Q: What does r2SCAN meta-GGA give for the (110) BaLa<sub>8</sub>Ir<sub>4</sub> surface in No. 12 (t<sub>film</sub> = 12.3 Å)?
A: The E<sub>vac</sub> − E<sub>F</sub> is 2.57 eV.

Task: estimate the HSE06 hybrid DFT result for the (001) Y<sub>4</sub>CoPd surface in No. 15 (t<sub>film</sub> = 10.2 Å).
Answer: E<sub>vac</sub> − E<sub>F</sub> 2.98 eV